DFT results

r2SCANh run on KCa3NbN4 in I41/a finished: formation energy per atom = -1.14 eV atom⁻¹
r²SCAN run on Pa2CuSi3 in P-6m2 finished: formation energy per atom = -0.53 eV atom⁻¹
r²SCAN run on LiSi2As3 in Cc finished: formation energy per atom = -0.27 eV atom⁻¹
r²SCAN run on Li2ReRuP2 in P-4m2 finished: formation energy per atom = -0.53 eV atom⁻¹
r²SCAN run on monoclinic Zn3(BO3)2 finished: formation energy per atom = -2.08 eV atom⁻¹
r²SCAN run on LuNi4P2 in P42/mnm finished: formation energy per atom = -0.86 eV atom⁻¹
r2SCAN+rVV10 run on ordered Cs0.5Rb0.5Br2.5Cl0.5 in Pmn21, non-spin-polarized finished: formation energy per atom = -1.14 eV atom⁻¹
rev-vdW-DF2 run on BiHgO2I in P4mm finished: formation energy per atom = -0.76 eV atom⁻¹